[PET-OMat-S (machine-learned potential)] CoRu3Si4 (space group Pm), P = 4 GPa: cell volume per atom = 13.0 Å³/atom